Calculated properties

Task: estimate the r2SCAN result for MgCdPt₄Ga₂ [Cmmm].
Answer: density of states within about 0.2 eV of the Fermi energy 0.235 states/eV per atom

Q: What does LDA give for L12 Fe3Pt [Pm-3m] (+4.5% uniaxial strain along [110]) (remark: doubtful: the cells may differ in a second way, such as a distortion that only some of them made, so their differences needn't come from the stated change)?
A: The density of states within about 0.2 eV of the Fermi energy is 1.121 states/eV per atom.

Q: What does PBEsol give for Cr2TaZrC4 [P2/m] (on the lattice of Cr2TaNbC4)?
A: The density of states within about 0.2 eV of the Fermi energy is 0.710 states/eV per atom, the spin polarization ratio near the Fermi energy is 44.31 %, the G_VRH is 168.1 GPa, the Hill-averaged Young's modulus is 424.4 GPa, the max. atomic spin moment m_s is 1.326 μ_B and the isotropic Poisson ratio (VRH) is 0.262.

Task: estimate the rev-vdW-DF2 result for NbCdI₄ [C2/m].
Answer: density of states within about 0.2 eV of the Fermi energy 0.710 states/eV per atom

Q: What does LDA give for CaCu₄As₂ [R3̄m] (shear strain of +3.6% between the [112̄0] and [11̄00] directions)?
A: The density of states within about 0.2 eV of the Fermi energy is 0.201 states/eV per atom.

Q: What does LDA give for CaAu₂Al [P6₃/mmc]?
A: The density of states within about 0.2 eV of the Fermi energy is 0.370 states/eV per atom.

Q: What does r2SCAN+rVV10 give for Au₂CuSn₄ [R3̄m]?
A: The density of states within about 0.2 eV of the Fermi energy is 0.382 states/eV per atom.

Q: What does LDA give for L12 PtNi₃ [Pm3̄m] (shear strain of +3.6% between the [110] and [001] directions)?
A: The density of states within about 0.2 eV of the Fermi energy is 1.667 states/eV per atom, the average electron speed at the Fermi level is 2.484 10⁵ m/s, the spin polarization ratio near the Fermi energy is -54.92 %, the max. atomic spin moment m_s is 0.620 μ_B, the strain energy per atom is 7.347 meV/atom and the stress in shear is 5.787 GPa.

Task: estimate the PBEsol result for TaMoAsP [Imm2] (uniaxially strained by +0.75% along [100]).
Answer: density of states within about 0.2 eV of the Fermi energy 0.380 states/eV per atom, average electron speed at the Fermi level 4.861 10⁵ m/s, strain energy per atom 0.739 meV/atom and uniaxial normal stress (compression negative) 2.044 GPa

Q: What does HSE06 give for Fe6CSi2 [P-62m] (no spin)?
A: The density of states within about 0.2 eV of the Fermi energy is 0.631 states/eV per atom and the ΔE relative to the FM-initialized calculation is 1302 meV per Fe atom.

Task: estimate the PBEsol result for Pd4AuCuSn4 [Pm] (+3.6% uniaxial strain along [010]).
Answer: density of states within about 0.2 eV of the Fermi energy 0.361 states/eV per atom and uniaxial normal stress (compression negative) 3.583 GPa

Q: What does v2-sregTM give for Ti₃NbMn₄ [Pmmm] (shear strain of +4.5% between the [010] and [100] directions)?
A: The density of states within about 0.2 eV of the Fermi energy is 0.992 states/eV per atom.

Task: estimate the WC result for Ag₅Au₂ [C2/m] ((100) plane strained biaxially by +2%, remaining dimensions unchanged).
Answer: density of states within about 0.2 eV of the Fermi energy 0.275 states/eV per atom

Task: estimate the HISS result for AlBi₂Se₄ [R3̄m].
Answer: density of states within about 0.2 eV of the Fermi energy 0.303 states/eV per atom

Task: estimate the PBEsol result for In₃Al₂N₄As [Imm2].
Answer: density of states within about 0.2 eV of the Fermi energy 0.082 states/eV per atom

Task: estimate the PBEsol result for Mn₂S₃ [R3̄c] (-1% biaxial strain parallel to (0001)).
Answer: density of states within about 0.2 eV of the Fermi energy 0.532 states/eV per atom, max. atomic spin moment m_s 2.035 μ_B, strain energy per atom 1.722 meV/atom and mean in-plane stress (negative in compression) -1.771 GPa